Computed values

Ga vacancy with added 2 H near the interface of Al2O3 on As-terminated In0.5Ga0.5As(001), 5.4 Å below the upper Al₂O₃/As-terminated In₀.₅Ga₀.₅As(001) interface (interface 1), in the In₀.₅Ga₀.₅As
functional: HSE06 hybrid DFT
remark: one site in one model; a metastable level; this method missed its lab check
thermodynamic charge transition level ε(+1/0) referenced to the In₀.₅Ga₀.₅As valence band maximum: 0.06 eV
thermodynamic charge transition level ε(0/-1) referenced to the In₀.₅Ga₀.₅As valence band maximum: 0.00 eV